First-principles data

* O vacancy holding one H in amorphous In-Zn oxide (In:Zn = 1:3), N = 4 sites, environment 2 In + 2 Zn, mean: DFT-HSE06 (remark: a learned potential made the glass; not checked against measurements; leaves out levels buried in the valence band; some of its traps are shallow in r2SCAN, and may ionise in a larger cell) filled Kohn-Sham defect level relative to the conduction band minimum (charge -1) -0.45 eV
* O vacancy holding one H in amorphous In-Ge oxide (In:Ge = 5:1), mean of the values at the individual sites: DD-PBE0 (remark: a learned potential made the glass; not checked against measurements; leaves out levels buried in the valence band, so may be too shallow; some of its traps are shallow in r2SCAN, and may ionise in a larger cell) filled Kohn-Sham defect level relative to the conduction band minimum (charge -1) -1.36 eV